DFT results

Ba₂PbAmO₆ [No. 2] / r2SCAN / N_v at 300 K 3.8e+19 cm⁻³ / VB1–VB2 splitting in the spin channel of the VBM 0.48 eV / E_VBM − E_VBM(opposite spin) 1.53 eV